First-principles data

| crystal | symmetry | theory | cell volume per atom [Å³/atom] |
|---|---|---|---|
| Fe7Pt | Im-3m | r2SCAN | 12 |